amorphous InGaZnO4 with a low mass density of 4.75 g cm⁻³, O atom (bonded to 2 In and 1 Ga; 3.03 Å from the defect) at interstitial H (charge -1; as H on metal; nearest metals In at 1.9 Å, In at 1.9 Å, Ga at 3.2 Å, Ga at 3.2 Å and Zn at 3.3 Å) by LAK on r2SCAN geometries (remark: such values missed their lab check; a learned potential made the glass; usually not the lowest form at this charge; includes a lasting rearrangement of the glass) -> quadrupole coupling C_Q of ¹⁷O 3.96 MHz